SnTiS3Se in #6
functional: HSE06+D3(BJ)
formation energy per atom: -0.96 eV per atom

Hf3Ti2CN4 in #187
functional: PBEsol+DMFT
largest local d moment surviving at long times in the paramagnet: 0.099 μ_B
max. d-shell μ_inst: 1.417 μ_B
ratio of the quasiparticle effective mass to the band mass: 1.043